DFT results

1. CH3CH2OH(a) → CH3CH2O(a) + H(a) on Ir(111) precovered with 1.9 hexafluoroacetylacetonato ligands/nm², 1.61 nm² cell, hfac: hexafluoroacetylacetonate: RPBE//rev-vdW-DF2 (remark: the reactant is unbound in this method, so this means little) forward barrier E_a,fwd, referenced to the adsorbed reactant 0.65 eV